Calculated properties

ωB97M-V/SMD//B3LYP-D4 gives Si-N bond breaking in silicon nitride (modeled by the cluster Si(OH)₃-NHSiH₃) by an aqueous etchant of HF plus H₃PO₄ (with 3 extra water molecules treated explicitly, 1 mol L⁻¹ preassembled etchant, via an associative pathway) (remark: this method missed its lab check) a G_rel of the intermediate (adduct, 25 °C, separated reactants as reference) of -19.5 kJ mol⁻¹. ωB97M-V/C-PCM//B3LYP-D4 predicts that the aqueous cleavage of the Si-H bond of Si(OSiH3)3-H (a cluster model of silicon's native oxide) by H3PO4 (3 further explicit waters, etchant at 1 mol/L, associative path) (remark: this method missed its lab check) has a G_rel of the intermediate (adduct, 25 °C, separated reactants as reference) of 56.2 kJ mol⁻¹.